## tetragonal Rb3CmF8 (#139)
DFT-r2SCAN results
electron effective mass in the ab plane: 17 m₀
effective electron mass in the c direction: 17 m₀

## monoclinic Sr2RhSbO6 (#14)
DFT-r2SCAN results
mean Sr Bader volume: 15.4 Å³
mean Rh Bader volume: 11.8 Å³
mean Sb Bader volume: 8.8 Å³
mean O Bader volume: 12.4 Å³